Within r2SCAN+rVV10, Rb2NaGdH6 in Fm-3m is found to have a volume of 18.4 Å³/atom.
VIrGe in F-43m was studied in DFT (r2SCAN), where its magnetic moment equals 0.00 μ_B/atom.
Ca2Pd2Sb in Immm was studied in DFT (r2SCAN), where its E_f equals -0.92 eV atom⁻¹.
Within DFT (r2SCAN), Ga6As4O15 in P63mc is found to have a magnetic moment of 0.00 μ_B/atom.
Al2W3N6 in P6322 was studied in DFT (r2SCAN), where its magnetic moment equals 0.00 μ_B/atom.
the ordered Cu2Te2.5S0.5(010) surface in Pmmn was studied in DFT (r2SCAN), where its surface energy γ equals 0.23 J m-2.
Mo16Co15Ga16 in I-43m was studied in DFT (r2SCAN), where its bulk modulus B0 equals 196 GPa.
La2RhO4 in I4/mmm was studied in DFT (r2SCAN), where its calculated electronic band gap equals 0.00 eV.
PdTe3 in P-3m1 was studied in r2SCAN+rVV10, where its E_f equals -0.23 eV atom⁻¹.
Within RPBE, the Hf4Zr2Sn3N4(0001) surface in P-6m2 (slab: large) is found to have an energy of hydrogen adsorption with the revised Perdew–Burke–Ernzerhof (RPBE) functional of 0.36 eV.
Zn2AuAlS4 in R-3m was studied in DFT (r2SCAN), where its bulk modulus B0 equals 81 GPa.
Within DFT (r2SCAN), Sr3BN3 in P4/mmm is found to have a G of 21 GPa and a Young modulus of 57 GPa.
Within DFT (r2SCAN), Yb6Cu23 in Fm-3m is found to have a density ρ of 9.58 g/cm3, an energy relative to the most stable decomposition products of 33 meV/atom, an E_coh per atom of 3.65 eV atom⁻¹ and a density of states at the Fermi energy of 0.56 per eV per atom.
Within DFT (PBEsol), Zr4Ru7Si2Sb2 in Cmm2 is found to have a density ρ of 9.40 g/cm3, an energy relative to the most stable decomposition products of 91 meV/atom and a density of states at the Fermi energy of 0.14 per eV per atom.
BC8 Sn was studied in DFT (PBEsol), where its E_f equals 0.09 eV atom⁻¹. In the lab, Sn (gray, Fd-3m) shows a formation enthalpy of -2 kJ/mol (298.15 K).
AgCu3I4 in Pmn21 was studied in HSE06 with spin-orbit coupling, where its difference between the direct and fundamental band gaps (HSE06+SOC) equals 0.00 eV and its HSE06 energy gap without minus with spin-orbit interaction equals 0.23 eV.
the Cd3TeSe2(110) surface in I-4m2 was studied in r2SCAN+rVV10, where its surface energy γ equals 0.50 J m-2.
Within r2SCAN+rVV10, SiO2 in C2/m (ISPIN = 1) is found to have a density ρ of 2.42 g/cm3 and an E_coh per atom of 6.52 eV atom⁻¹. When SiO2 (hexagonal quartz-like) is measured, the density is 2.65 g/cm³. When SiO2 (phase not stated) is measured, the cohesive energy is 6.41 eV per atom.
Within DFT (r2SCAN), KAcS2 in R-3m is found to have a calculated electronic band gap of 3.26 eV.
Within DFT (r2SCAN), HfNi4Cd in F-43m is found to have a density ρ of 11.07 g/cm3, an energy relative to the most stable decomposition products of 6 meV/atom, an E_coh per atom of 4.68 eV atom⁻¹ and a density of states at the Fermi energy of 0.70 per eV per atom.
LiSi3As3 in P63/m was studied in r2SCAN+rVV10, with faces that a learned potential relaxed and DFT didn't, where its 5 nm particle formation energy from slabs optimized with a machine learning potential rather than DFT equals -0.121 eV atom⁻¹.
TaNi4PdTe2 in I4/mmm was studied in DFT (r2SCAN), where its E_f equals -0.27 eV atom⁻¹.
Within PBE0, CuInS2 in P1 is found to have a calculated minimum vertical gap between the valence and conduction bands of 1.64 eV, a density ρ of 4.67 g/cm3 and an energy relative to the most stable decomposition products of 24 meV/atom. In experiments on CuInS2 (chalcopyrite, I-42d), the band gap is 1.53 eV (300 K) and the density is 4.75 g/cm³.
Within r2SCAN+rVV10, Cs3YRu4Si2P2 in P4/mmm is found to have a volume of 30.5 Å³/atom.
rock salt YS in Fm-3m was studied in DFT (r2SCAN), where its calculated electronic band gap equals 0.00 eV. In experiments on YS (Fm-3m), the band gap is 0 eV (a metal, no gap).
Ni5Ag3ZnIn9Sn2 in P3m1 was studied in DFT (r2SCAN), where its E_f equals -0.10 eV atom⁻¹.
SnV2Br6 in P-31c was studied in r2SCAN+rVV10, where its magnetic moment equals 0.00 μ_B/atom.
K2Zn2ZrS5 in Cmc21 was studied in DFT (r2SCAN), where its G equals 18 GPa and its Young modulus equals 46 GPa.
BaIrZn in P63/mmc was studied in DFT (r2SCAN), where its volume equals 25.0 Å³/atom.
Lu2O2Te in I4/mmm was studied in hybrid DFT (HSE06), where its calculated minimum vertical gap between the valence and conduction bands equals 2.88 eV and its calculated energy gap including spin-orbit interaction equals 1.20 eV.
Within hybrid DFT (HSE06), CrTe16S7O56 in Pm is found to have a calculated electronic band gap of 3.18 eV.
A H interstitial (H_{i}) in HgBe3Te4 in Pmn21 was studied in r2SCAN+rVV10, against HSE06's band edges, where its distance of the deepest charge transition level from the closer band edge equals 0.74 eV, its depth of the donor charge transition level from the CBM equals 1.12 eV, its acceptor energy level EA measured from the top of the valence band equals 0.74 eV and its ΔE_form(H_i, q = +1) at the VBM equals 1.42 eV.